DFT results

formula; symmetry; functional; formation energy per atom [eV per atom]
monoclinic W₂SSe₂Te; Cm; rev-vdW-DF2; -0.5